DFT results

At the HLE17 level, the (100) surface of SrO2 (Immm) (14.7 Å film) shows an E_vac − E_CBM of 1.90 eV. According to GGA-PBEsol, Bi2Se3 (R-3c) has a unit cell dimension a of 7.398 Å and a unit-cell parameter c of 19.47 Å. At the r2SCAN+D3(BJ) level, monoclinic Sc2SbAsS6 (Pm) shows a bulk elastic modulus of 37 GPa. According to TM, AgLiMnAsTe4 (I-4) has a calculated VBM–CBM gap of 0.00 eV. At the r2SCAN+SOC level, Ti5Ga2Sn (Fmmm) shows a density of states N(E) averaged over approximately EF ± 0.4 eV of 1.142 states/eV per atom. At the r2SCAN-L level, Al-site As in B20 PdAl (1 in every 16 substituted) (remark: doubtful: it includes the strain energy of another functional's geometry) shows a ΔE_sub of 1.28 eV. At the HSE level, the rhombohedral SrMg2Ag2Sn2(10-10) surface (R-3m) (t_film = 4.1 Å) shows an electron work function of 3.40 eV. At the AK13 level, a neutral vacant Na site in monoclinic NaZnSO4F (C2/c) (32-atom supercell) shows a total magnetic moment per cell of 1 Bohr magnetons and a highest spin magnetic moment among all atomic sites of 0.061 Bohr magnetons. According to AM05, In-site Cd in orthorhombic BaCu3InS4 (Ama2) (1 in every 4 substituted) (remark: doubtful: it includes the strain energy of another functional's geometry) has a ΔE_sub of 0.40 eV. According to GGA-PBEsol, Hf2TiIr2PdZnIn2 (Amm2) has a ΔHf of -0.62 eV atom⁻¹. At the r²SCAN level, the monoclinic Mg2Pd3Zn4(001) surface (C2/m) (t_film = 15.0 Å) shows a surface energy of 1.49 J/m2. At the r2SCAN+SOC level, triclinic La6SnP2Se3 (P-1) shows a density of states N(E) averaged over approximately EF ± 0.4 eV of 0.359 states/eV per atom. At the HSE level, a neutral vacant vanadium site in trigonal UV2O6 (P-31m) (27-atom simulation cell, with respect to the elemental phases) (remark: doubtful: it includes the strain energy of another functional's geometry) shows a formation enthalpy of 6.56 eV. According to HISS, a neutral vacant Fe site in tetragonal Fe2Pt3Ni3 (I4122) (32-atom supercell) has a density of states N(E) averaged over approximately EF ± 0.4 eV of 0.248 states/eV per atom, a DOS spin polarization near EF of -16.64 %, a total magnetic moment per cell of 38.74 Bohr magnetons and a highest spin magnetic moment among all atomic sites of 3.658 Bohr magnetons. At the HSE level, Cu-site Zn in hexagonal La3CuSnS7 (P63) (1 in every 4 substituted) (remark: doubtful: it includes the strain energy of another functional's geometry) shows a ΔE_sub of 0.94 eV. According to LDA, the tetragonal Rb2PdI6(101) surface (I4/m) (t_film = 12.7 Å) (remark: doubtful: it includes the strain energy of another functional's geometry) has a surface energy of 0.15 J/m2.